At the GFN1-xTB (tight binding) level, MoSi7C8 (P3m1) shows a C33 of 371.9 GPa, a C44 of 94.91 GPa and a ν (Hill average) of 0.241.
At the r2SCAN level, the (100) facet of hafnium molybdenum silicide Hf2MoSi2 (P4/mbm, no. 127) (thickness t = 6.6 Å) shows an E_surf of 2.71 J/m2.
According to LDA, the (110) facet of half-Heusler NaCdAs (thickness t = 9.2 Å) has an ionization energy of 3.64 eV.
At the r2SCAN level, Sn replacing Al (site 1 of 3) in ordered Ga0.625Al0.375As0.875Sb0.125 (Pm, no. 6) (1 of 6 replaced) (remark: doubtful) shows a substitutional energy of 1.88 eV.
At the r²SCAN+SOC level, the tantalum niobium germanide TaNb2Ge2 (P4/mbm, no. 127) (remark: doubtful: it includes the strain energy of another functional's geometry) shows a formation enthalpy of -0.46 eV/atom.
According to PBEsol, N substituting for O (2-fold site) in BaO8Cl2 (Fddd) (1 in 32) has a net spin magnetic moment per cell of 1 μ_B and a highest spin moment of any atom of 0.424 μ_B.
At the mBEEF level, a neutral Au antisite on the Cu site in intermetallic CuAuSn (F-43m, no. 216) (24-atom supercell, elemental reference states) (remark: doubtful: it includes the strain energy of another functional's geometry) shows an E_form of -0.17 eV.
According to PBEsol, C substituting for S in Cu3AsS4 (P-43m) (1 in 16) has a DOS near E_F (about ±0.4 eV) of 0.428 states/eV per atom.
According to r²SCANh, vanadium replacing Te (site 1 of 3) in alpha-arsenic(III) telluride (C2/m, no. 12) (5.56% V substitution) has a net spin magnetic moment per cell of 3 μ_B and a highest spin moment of any atom of 2.569 μ_B.
According to PBEsol, a neutral Au antisite on the Zn site in intermetallic LaYAuZn (F-43m, no. 216) (32-atom supercell, elemental reference states) has an E_form of -1.08 eV.
According to HSEsol+SOC, a (010)-oriented film of intermetallic Hf2ZrIn3 (thickness ≈ 13 Å, indexed as {110} in the underlying tetragonal cell, Sn substituted for the outermost In) has a vacuum work function of 3.76 eV.
According to r2SCAN, the (100) facet of Pb3Sn2S4Se (I4mm, no. 107) (thickness t = 4.2 Å) has an electron affinity of 3.15 eV.
At the MACE-MPA-0+D3(BJ) (machine-learned potential) level, neutral interstitial As in ordered Ga0.5Al0.5P0.625As0.375 (Pmm2, no. 25) (32-atom supercell, elemental reference states) (remark: doubtful: the cell, or its vacuum, may be too small for this result) shows an E_form of 2.77 eV.
At the PBEsol level, a neutral O vacancy (next to 3 Cr and 2 Fe) in FeCr2O4 (Cmcm) (42-atom cell) shows a DOS near E_F (about ±0.4 eV) of 0.417 states/eV per atom, a near-E_F spin polarization of -1.24 %, a net spin magnetic moment per cell of 0.379 μ_B and a highest spin moment of any atom of 3.389 μ_B.
At the SG4 level, the (100) surface of TiNi2Al5 (I4/mmm) (5.9 Å film) shows a vacuum work function of 4.46 eV.
At the GAM level, the (100) facet of barium nickel oxide BaNiO2 (Cmcm, no. 63) (thickness t = 11.3 Å) shows an ionization energy of 2.81 eV.
At the vdW-DF2 level, the (10-10) facet of intermetallic AuZn5 (P-62m, no. 189) (thickness t = 12.4 Å) (remark: doubtful: it includes the strain energy of another functional's geometry) shows an E_surf of 0.48 J/m2.
At the PBEsol level, the nickel phosphide Ni12P5 (P-1, no. 2) shows a DOS near E_F (about ±0.4 eV) of 0.551 states/eV per atom.
At the r2SCAN level, Sc2SiGeO7 (Imma, no. 74) shows a formation enthalpy of -3.11 eV/atom.
According to r2SCAN, Sc4Pt2AgCu (R-3m) has a DOS near E_F (about ±0.4 eV) of 0.631 states/eV per atom.
At the r2SCAN level, the (11-20) facet of tantalum vanadium oxide Ta2VO6 (P-31m, no. 162) (thickness t = 10.3 Å) shows a nearest-neighbor distance averaged over all atoms of 1.951 angstrom, an extent of the slab's atomic coordinates along the surface normal of 9.848 angstrom and a smallest interatomic separation of 1.836 angstrom.
At the LDA (VWN) level, MoPd2 (R-3m) shows a DOS near E_F (about ±0.2 eV) of 1.083 states/eV per atom and an average electron speed at the Fermi level of 4.120 10⁵ m/s.
At the HSE06+D3(BJ) level, titanium monofluoride (R-3m, no. 166) shows a computed bandgap energy of 0.00 eV.
At the HISS+SOC level, a (110) film of MgSbSe2Br (about 11 Å thick (on the ordered crystal's own axes), with I for the outermost Br) shows a computed direct gap E_g,dir of 2.540 eV.
At the PBEsol level, Ni replacing Cu in intermetallic Au5CuBi (P4/mmm, no. 123) (1 of 4 replaced) shows a substitutional energy of 0.39 eV.
At the PBEsol level, the (100) facet of ordered In0.75Al0.25Sb (C2/m, no. 12) (thickness t = 7.0 Å) shows a nearest-neighbor distance averaged over all atoms of 2.848 angstrom, an extent of the slab's atomic coordinates along the surface normal of 4.411 angstrom and a smallest interatomic separation of 2.727 angstrom.
At the r2SCAN level, the neutral Ta vacancy in tantalum copper germanide TaCuGe (Pnma, no. 62) (24-atom supercell, elemental reference states) shows an E_form of 1.57 eV.
At the HSEsol level, the (100) facet of ZnSeF (C2, no. 5) (thickness t = 6.8 Å) shows an ionization energy of 7.15 eV.
At the r²SCAN+D4 level, the (010) facet of cesium rubidium gold phosphide CsRbAuP (Ama2, no. 40) (thickness t = 19.0 Å) shows an E_surf of 0.54 J/m2.
According to r²SCAN+SOC, ditantalum silicide (Pnma, no. 62) has an atomic volume of 16.2 A^3/atom.
According to mTASK, a neutral W antisite on the Nb site in niobium tungsten titanium carbide NbWTi2C4 (R-3m, no. 166) (periodic cell with 32 atoms) has a DOS near E_F (about ±0.4 eV) of 0.305 states/eV per atom.
According to HSE06, ordered RbNaCdTe1.5Se0.5 (Pm, no. 6) (remark: doubtful: it includes the strain energy of another functional's geometry) has a RbNaCdTe2–RbNaCdSe2 mixing energy (P2/m endmembers as reference) of 2.500 meV/atom.